Computed values

With r2SCAN+rVV10, we obtain for the reaction [C6H5O3P]H* + HfCl4 → [C6H5O3P]HfCl3* + HCl at a full inhibitor layer of phenylphosphonic acid (bound by PhPO3H2 → PC6H6O3* + ½ H2; 2.0 per nm²) on clean W(110) (1.48 nm² surface unit cell) a H–Cl distance of the forming or breaking bond in the activated complex of 1.42 Å, a Hf–O distance of the forming or breaking bond in the activated complex of 2.13 Å, an O–H distance of the forming or breaking bond in the activated complex of 1.45 Å and a Hf–Cl distance of the forming or breaking bond in the activated complex of 2.81 Å.
Calculations on the reaction O-H* + HfCl4 → O-HfCl3* + HCl at a full inhibitor layer of (dimethylamino)dimethyl(octyl)silane (bound by SiMe2(nOct)(NMe2) + H* → SiC10H23* + C2H7N; 2.8 per nm²) on amorphous SiO2 with 4.1 OH per nm² (1.45 nm² cell) with r2SCAN+rVV10 (remark: one patch of a glass that a learned potential made; the slab has a lower form) yield a H–Cl distance of the forming or breaking bond in the activated complex of 1.35 Å, a Hf–O distance of the forming or breaking bond in the activated complex of 2.07 Å, an O–H distance of the forming or breaking bond in the activated complex of 1.60 Å and a Hf–Cl distance of the forming or breaking bond in the activated complex of 2.62 Å.